clean beta-phase Mo2N(001) substrate after TiCl4 adsorption, non-dissociative adsorption, θ = 0.69 nm⁻² by r2SCAN+rVV10 (remark: the surface is metastable, as it has a lower form) => shortest adsorbate–surface Ti–Mo distance 2.83 Å, shortest adsorbate–surface Cl–Mo distance 2.48 Å, largest Δd(Ti-Cl) on adsorption 0.237 Å